Calculated properties

Al2O3 (amorphous, 7.2 surface F per nm²), F atom (bonded to C; one of 2 alike) of intact adsorbed CHF3, coverage 0.90 per nm² by HSE06 ΔSCF on r2SCAN+rVV10 geometries (remark: not checked against measurements; one small patch, and a learned potential made the glass; the surface is metastable, as it has a lower form) → F 1s binding energy shift relative to F bonded to C in gas-phase CHF3 0.75 eV